DFT results

Q: What does vdW-DF-C09 give for C10H8Br2Cl2N2Pd [P-1] (at 1 GPa) (remark: doubtful)?
A: The hole mass (harmonic mean over directions) is 3.567 m_e.

Q: What does TASK give for CsHgN3O6 [R3] (-3% biaxial strain in the (0001) plane) (remark: doubtful)?
A: The hole mass (harmonic mean over directions) is 1.308 m_e.

Q: What does PBEsol give for TeSe$_{3}$O [P1, No. 1] (+1.5% uniaxial strain along [010]) (remark: doubtful)?
A: The hole mass (harmonic mean over directions) is 0.742 m_e.

Task: estimate the r2SCAN+D4+SOC result for C$_{2}$H$_{12}$Ga$_{2}$N$_{2}$ [P2$_{1}$/c, No. 14] (remark: doubtful).
Answer: hole mass (harmonic mean over directions) 2.359 m_e

Task: estimate the PBEsol+U result for ZnLaCsF$_{6}$ [P312, No. 149] (remark: doubtful).
Answer: hole mass (harmonic mean over directions) 3.286 m_e

Task: estimate the PBEsol result for SnAg$_{2}$CaSe$_{4}$ [I$\bar{4}$2m, No. 121] (on the lattice of CaAg2SnS4) (remark: doubtful).
Answer: hole mass (harmonic mean over directions) 0.507 m_e

Q: What does PBEsol give for Ag2O3 [Fdd2] (-2% biaxial strain in the (100) plane)?
A: The hole mass (harmonic mean over directions) is 2.660 m_e, the energy relative to the unstrained cell is 5.628 meV/atom and the mean in-plane stress, positive in tension is -3.485 GPa.

Q: What does r2SCAN give for ZnAgPS$_{2}$O$_{2}$ [C2, No. 5]?
A: The hole mass (harmonic mean over directions) is 0.916 m_e.

Q: What does LDA give for Hf2SnSSe5 [P3m1] (+1% biaxial strain in the (0001) plane)?
A: The hole mass (harmonic mean over directions) is 0.259 m_e.

Q: What does v2-sregTM give for GaZn$_{2}$PN$_{4}$ [I$\bar{4}$, No. 82]?
A: The hole mass (harmonic mean over directions) is 1.021 m_e.

Task: estimate the GLLB-SC result for ordered Ge$_{0.5}$Si$_{0.5}$O$_{2}$ [Fdd2, No. 43] (+3% uniaxial strain along [001], other dimensions held).
Answer: hole mass (harmonic mean over directions) 2.751 m_e

Task: estimate the r2SCAN result for Ca6MoWO12 [R-3] (remark: doubtful).
Answer: hole mass (harmonic mean over directions) 9.083 m_e